r2SCAN+rVV10 run on hydroxylated anatase TiO₂ (001) facet with 4.7 singly coordinated OH groups per nm², surface Ti atom (bonded to 5 O, and to O of the adsorbate; 1.5 Å below the adsorbate-free surface's top heavy atom) beside the adsorbed product of the step O-TiBr3* + H2O → O-TiBr2(OH)* + HBr (earlier: TiBr4 binds at O-H and loses Br as HBr), surface coverage 0.78 nm⁻² (remark: the real surface's full reconstruction is left out; the product may have lower forms) finished: Ti-O bond length (min) = 1.82 angstrom, distance from Ti to its farthest bonded O neighbor = 2.09 angstrom, Ti–O(ads) bond length = 1.96 angstrom
HSE06 run on Si2=N• dangling bond near the Si₃N₄/polar GaN interfaces, depth 4.6 Å in a-Si₃N₄ from interface 2 with the N face (0001̄) of GaN (remark: one site in one model; this method missed its lab check) finished: defect transition level (0/-1) above EV of GaN = 1.33 eV
HSE06 run on 4H-SiC, Ga-vacancy pair (Ga_{Si}–V_{C}), 4H polytype, charge 0, spin 1/2, on the hexagonal site of Si and the quasi-cubic site of C, about Cs symmetry, nucleus: C with 4 Si at 1.87 to 1.89 Å, 1.87 Å from the atom with the most spin, mean of 2 alike finished: ¹³C hyperfine tensor eigenvalue with the smallest absolute value = 23.3 MHz, intermediate-magnitude principal value of the ¹³C hyperfine tensor = 23.5 MHz, largest-magnitude principal component of the carbon-13 HFC tensor = 34.0 MHz, core polarisation term of the ¹³C isotropic HFCC = -2.78 MHz
r²SCAN run on polar orthorhombic (Pca21) Hf0.75Zr0.25O2 with La on 12.5% of the cation sites and compensating vacancies on 3.12% of the O sites, stress-free, one quasi-random Hf21Zr7La4O62 cell, uniform polarization reversal with the polar and spacer layers swapping roles (remark: the same calculation in r2SCAN+rVV10 missed its lab check; real films switch at far lower fields) finished: Ec,int from the path's maximum slope, forward direction = 20.9 MV/cm, intrinsic Ec from the steepest slope of the path (backward) = 3.6 MV/cm
r²SCAN run on an extra Hf atom in amorphous HfO2, charge +4, mean over cells (remark: not checked against measurements; a learned potential made the glass; a lower path may be missing; the glass settles at the lowest site, which raises the barrier) finished: activation barrier for moving 10 Å from the ground-state site = 5.14 eV
LAK on r2SCAN geometries run on InGaZnO₄ quenched into the amorphous state at 3 K ps⁻¹, O atom (bonded to 2 In and 1 Zn; to 2 In, 1 Ga and 1 Zn without the defect; 2.95 Å from the defect) at an O vacancy with one H 2.1 Å away (charge -1; as H on metal; the missing O was bonded to 2 In, 1 Ga and 1 Zn; the metals nearest to the vacant site are In at 1.3 Å, In at 2.1 Å, Ga at 2.3 Å, Zn at 2.7 Å and Ga at 3.4 Å) (remark: such values missed their lab check; a learned potential made the glass; metals trap two of the electrons, and in HSE06 such forms are almost never as stable as charge +1) finished: C_Q (e²qQ/h) of ¹⁷O = -2.63 MHz
HSE06-D3(BJ)//r2SCAN+rVV10 run on α-cristobalite SiO₂(101) with 4.9 OCH₃ per 100 Å², etch step (*O)3Si(OCH3) + HF(g) + HF(g) → (*O)2SiF(OCH3) + *OH + HF(g) (HF breaking the Si-O back bond, with a second HF as the proton's relay), 1.63 nm² slab model (remark: r2SCAN+rVV10 missed its lab check on barriers; a better way to the gas may need less) finished: effective activation energy Ea,eff (largest rise from any state to any subsequent state, desorption included) = 1.42 eV
r²SCAN run on amorphous In-Zn oxide (In:Zn = 1:1), Zn atom (bonded to 5 O at 1.96 to 2.20 Å), defect-free, quenched sample 5 (remark: such values missed their lab check; a learned potential made the glass) finished: ⁶⁷Zn C_Q = -15.2 MHz, electric field gradient asymmetry parameter = 0.10
ωB97M-V/C-PCM//B3LYP-D4 run on the aqueous cleavage of the Si-Ge bond of SiH2(GeH3)-GeH3 (a cluster model of SiGe) by OH⁻, no further explicit waters, etchant at 1 mol/L, associative path (remark: this method missed its lab check; with so few waters the barrier may be far off; ωB97M-V's barriers for Ge and SiGe are far above those from measured etch rates) finished: Gibbs energy of activation at 25 °C taken as the largest increase from the reactants or any preceding minimum = 28.0 kJ/mol, log₁₀(k_TST/s⁻¹) per bond (25 °C, [etchant] = 1 M) = 7.9
HISS run on C on O's site with added H near the interface of amorphous SiO2 on amorphous InGaZnO4, 1.2 Å into the amorphous SiO2 from interface 1 (remark: one site in one model; one charge is only metastable; the passivant doesn't stay bonded at the defect; a nearby site is lower; a lower state of another sort isn't counted; includes a wider rearrangement of the stack; an unsure charge correction; its depth differs with its charge; the same calculation in HSE06 missed its lab check) finished: +3/+2 CTL referenced to the VBM of amorphous InGaZnO₄ = 3.83 eV
r2SCAN ΔSCF on r2SCAN+rVV10 geometries run on bare (111)-oriented copper surface, N atom (bonded to 2 C and Zr; N-C 1.45 Å, N-Zr 2.08 Å) of intact adsorbed Zr(NMe2)4, surface coverage 0.67 nm⁻² (remark: not checked against measurements; the hole is probably overscreened in this small cell; a charge-transfer final state, so the main line may lie higher) finished: N 1s BE shift (adsorbate-free surface WF added, ref. N bonded to 2 C and Zr in TDMAZ gas) = -0.03 eV, final-state (screening) part of the N 1s shift (relative to N bonded to 2 C and Zr in gaseous Zr(NMe2)4, after adding the adsorbate-free surface's work function) = -1.57 eV
r²SCAN run on diamond-cubic Ge [Fd-3m], Al on Ge's site next to N on Ge's site, at the measured lattice, charge 0, C3v symmetry, local vibrational mode: the 4th highest of 4 finished: ν_harm(¹⁵N) − ν_harm(¹⁴N) for isotopic substitution of the defect N = -1.0 cm^-1
HSE06 run on O vacancy with 2 H atoms added near the interface between SiO₂ and the polar faces of GaN, depth 1.4 Å in a-SiO₂ from interface 2 with the N face (0001̄) of GaN (remark: one site in one model; a metastable level; this method missed its lab check) finished: defect transition level (+1/0) above EV of GaN = 1.97 eV
r2SCAN+rVV10 run on a free-standing (010) film of 10 cation layers cut from θ (C2/m) Al2O3, indexed on a 11.8 × 2.9 × 5.6 Å cell, with 6 H2O taken up on each face per 64 Å² cell (remark: the same calculation in HSE06 missed its lab check; sensitive to the arrangement of H; the k-mesh can miss a band edge) finished: ionisation energy from the bulk band edge (mean of both faces) = 5.78 eV
HSE06 on r2SCAN geometries run on amorphous oxide with a metal composition of In:Ga:Zn = 3:2:1, Zn atom (bonded to 5 O; 2.74 Å from the defect) at an O vacancy (charge +2; the missing O was bonded to 1 In, 1 Ga and 1 Zn; nearest metals In at 2.2 Å, Ga at 2.5 Å, Zn at 2.7 Å, Zn at 2.7 Å and In at 3.5 Å) (remark: such values missed their lab check; a learned potential made the glass) finished: ⁶⁷Zn C_Q = 25.8 MHz
HSE06 run on O_i near the Al₂O₃/4H-SiC(0001) interface, 0.4 Å into the amorphous Al2O3 from interface 2, the C face, (000-1), of 4H-SiC against Al2O3, bonded to 3 Si at charge +2, bonded to 2 Al + 1 C at charge -2 (remark: one site in one model; the defect moves or rebonds away from this site; its depth differs with its charge) finished: net spin magnetic moment in charge state +1 = 1 μB, shortest bond distance from the O atom, to a neighbouring Si, charge state +1 = 1.738 angstrom, partial charge of the oxygen atom from intrinsic atomic orbitals, charge state +1 = -0.79 e, Hirshfeld spin on the main spin-bearing atom, C, q = +1 = 0.39 μB
LAK on r2SCAN geometries run on non-crystalline In-Ga oxide of metal composition In:Ga = 1:5, O atom (bonded to 4 Ga; 2.83 Å from the defect) at an O vacancy holding one H (charge -1; as H on metal; the missing O was bonded to 1 In and 2 Ga; nearest metals Ga at 1.4 Å, Ga at 1.6 Å, In at 2.4 Å, Ga at 2.8 Å and Ga at 3.4 Å) (remark: such values missed their lab check; a learned potential made the glass; metals trap two of the electrons, and in HSE06 such forms are almost never as stable as charge +1) finished: C_Q (e²qQ/h) of ¹⁷O = 2.08 MHz
transition-state theory on HSE06//r2SCAN+rVV10 with r2SCAN+rVV10's prefactor run on a single Ti adatom on monolayer MoSe2 (remark: the same calculation in r2SCAN+rVV10 missed its lab check on barriers) finished: Γ_hop per path in the easiest direction at 25 °C = 650000 s⁻¹, Γ_hop per path in the easiest direction at 100 °C = 1.9e+07 s⁻¹, Γ_hop per path in the easiest direction at 250 °C = 8.6e+08 s⁻¹, Γ_hop per path in the easiest direction at 400 °C = 7.3e+09 s⁻¹
HISS run on Ge dangling bond (backed by two Ge and one Si) with N in place of the Ge near the interface of SiO2 on relaxed Si0.25Ge0.75(001), 0.5 Å deep in Si₀.₂₅Ge₀.₇₅, measured from interface 2 (remark: one site in one model; shallow levels aren't counted) finished: most stable defect charge state with the Fermi energy at the valence-band maximum of Si₀.₂₅Ge₀.₇₅ = 0.00 e, favored charge state under n-type-limit conditions, EF = EC of Si₀.₂₅Ge₀.₇₅ = -2 e
r²SCAN run on non-crystalline Ga-Zn oxide of metal composition Ga:Zn = 1:2, Zn atom (bonded to 5 O; to 4 O without the defect; 3.74 Å from the defect) at interstitial H (charge -1; as H on metal; nearest metals Zn at 1.6 Å, Zn at 1.7 Å, Zn at 2.0 Å, Zn at 2.7 Å and Zn at 3.4 Å) (remark: such values missed their lab check; a learned potential made the glass; usually not the lowest form at this charge) finished: ⁶⁷Zn C_Q = 10.2 MHz, electric field gradient asymmetry parameter = 0.38
DD-RSH-CAM run on ferroelectric LiTaO₃ [R3c], Ag atom occupying a Ta lattice site finished: minimum Ag–O interatomic distance in charge state +4 = 1.92 angstrom, off-center distance of the Ag dopant, charge state +4 = 0.25 angstrom, minimum Ag–O interatomic distance in charge state +3 = 1.93 angstrom, off-center distance of the Ag dopant, charge state +3 = 0.17 angstrom, minimum Ag–O interatomic distance in charge state +1 = 1.91 angstrom, off-center distance of the Ag dopant, charge state +1 = 0.30 angstrom
r²SCAN run on WC [P-6m2], dissolved Zn, rich limits set by the pure elements or spontaneous vacancies, ignoring other compounds (remark: this method missed its lab check) finished: Q (V_W mechanism, equilibrium, W-rich, from the most stable site) = 9.00 eV, activation energy for C-vacancy-mediated diffusion at equilibrium under W-rich conditions, referenced to the most stable site = 6.53 eV, activation energy for W-vacancy-mediated diffusion at equilibrium under C-rich conditions, referenced to the most stable site = 8.53 eV, Q (V_C mechanism, equilibrium, C-rich, from the most stable site) = 7.92 eV
r2SCAN on HSE06 geometries run on HfZrO₄ [Pc], Ga-W pair (Ga_{Hf}–W_{Hf}), polar orthorhombic phase, Hf and Zr in alternate (001) planes, charge -1, spin 1, about C1 symmetry, nucleus: Zr with 7 O at 2.02 to 2.31 Å, 3.41 Å from the atom with the most spin (remark: hardly checked against measurements for such a metal; the isotropic part is numerically unsure by about 3 MHz; the isotropic part lacks core polarization; in a test radical the isotropic part was over 25% off the all-electron value) finished: ⁹¹Zr isotropic hyperfine coupling constant = -4.92 MHz
DD-r2SCAN run on cubic Y2O3 [Ia-3], Ti on Y's site, on the Y site with 6 O neighbours at a mean 2.28 Å, net spin 1 μB at charge 0 and 2 μB at charge -1 (remark: such barriers missed their lab check, and real ones can be far lower) finished: ΔEb for electron capture, q = 0 (classical, from potential energy curves along the configuration coordinate) = 0.02 eV, non-radiative electron-capture barrier by Marcus theory, starting from charge state 0 = 0.03 eV
HSE06 on r2SCAN+rVV10 geometries run on layered hexagonal (held flat) AlN with Be on 12.5% of the cation sites and Zr on 12.5% of the cation sites, stress-free, one quasi-random Al36Be6Zr6N48 cell (remark: not checked against measurements) finished: highest occupied level relative to that of the wurtzite phase, aligned at the anions = 1.22 eV, ΔEc relative to wurtzite (anion-aligned) = 0.06 eV
HSE06-D3//r2SCAN+rVV10 run on SiMe3Cl adsorbed on hydroxylated monoclinic ZrO2(-111), with 2.3 terminal OH, 2.3 bridging OH and 2.3 H2O per nm², molecular adsorbate, areal density 0.75 nm⁻² (remark: not checked against measurements; at best metastable, as a reacted form is lower in r2SCAN+rVV10) finished: electronic adsorption energy ΔE_ads, exothermic negative = -0.79 eV
r2SCAN ΔSCF on r2SCAN+rVV10 geometries run on bare (110)-oriented molybdenum surface, surface Mo atom (bonded to 10 Mo, and to Co of the adsorbate; 0.1 Å above the adsorbate-free surface's top heavy atom) beside intact adsorbed CoCp2, surface coverage 0.89 nm⁻² (remark: its lab check passed, but had no case like this; partly dissociated, with a bond stretched by over 18%) finished: Mo 3d5/2 core-level binding energy (CLBE, Fermi-level reference, aligned to one measured peak) = 227.85 eV, Mo 3d5/2 BE shift from the substrate signal = -0.04 eV, Mo 3d5/2 CLS in the initial-state approximation, relative to the substrate peak = 0.01 eV, relaxation contribution to the Mo 3d5/2 chemical shift with respect to the substrate peak = -0.05 eV
transition-state theory on HSE06-D3(BJ)//r2SCAN+rVV10 run on HfF₄(100) surface, ligand transfer F* + AlCl3 → Cl* + AlFCl2, which hands Cl to a top Hf atom (originally bonded to 6 F), A = 1.52 nm² per surface cell (remark: r2SCAN+rVV10 missed its lab check on barriers; the products lie above the transition state) finished: common logarithm of the elementary-step rate constant in s⁻¹ at 150 °C, referenced to the adsorbed state = 8.0, common logarithm of the elementary-step rate constant in s⁻¹ at 250 °C, referenced to the adsorbed state = 8.8, common logarithm of the elementary-step rate constant in s⁻¹ at 350 °C, referenced to the adsorbed state = 9.3
LAK on r2SCAN geometries run on non-crystalline Ga-Zn oxide of metal composition Ga:Zn = 1:1, Ga atom (bonded to 4 O; 2.93 Å from the defect) at an O vacancy (charge 0; the missing O was bonded to 2 Ga and 1 Zn; nearest metals Ga at 1.7 Å, Zn at 1.9 Å, Ga at 2.9 Å, Ga at 3.0 Å and Ga at 3.6 Å) (remark: such values missed their lab check; a learned potential made the glass; includes a lasting rearrangement of the glass) finished: NQCC C_Q for Ga-71 = 16.1 MHz
TASK run on interstitial Ge near the interface of HfO2/SiO2 on Si0.75Ge0.25(001) strained to Si, 1.4 Å into the amorphous SiO2 from interface 4, the lower (001) face of Si0.75Ge0.25 against SiO2, bonded to 3 O at charge +2, bonded to 1 H + 1 O + 2 Si at charge 0 (remark: one site in one model; the defect moves or rebonds away from this site; not converged with the cell's size; its depth differs with its charge; the same calculation in HSE06 missed its lab check) finished: spacing of the (q/q−1) and (q+1/q) charge transition levels, U_eff = ε(q/q−1) − ε(q+1/q), at q = +1 = -2.04 eV
rev-vdW-DF2 run on elementary step Co(CH₂CHCH₂)(CO)₃* → Co(CO)₃* + CH₂CHCH₂* on CoSi(100) (Co/Si termination) precovered with 5.1 I per nm², lateral cell area: 1.56 nm² finished: Co–C distance in the transition state, breaking bond = 2.97 angstrom, magnitude of the TS imaginary frequency with the slab atoms held fixed = 98 cm^-1, q_Bader(ads) at the TS = -0.96 e, change in forward activation energy on including zero-point energy = -0.03 eV
B3LYP-D4/C-PCM run on the first transition state in the aqueous cleavage of the Ti-O bond of Ti(OH)3-OTi(OH)3 (a cluster model of TiO2) by HF2⁻, 6 further explicit waters, etchant at 1 mol/L, a path on which the metal first binds the new group; at this point: Ti-F forms finished: length of the Ti–O bond to the leaving group = 1.796 angstrom, absolute value of the imaginary frequency = 106 cm^-1, titanium–fluorine separation along the forming bond = 2.769 angstrom, forming bond–leaving group bond angle = 80 degrees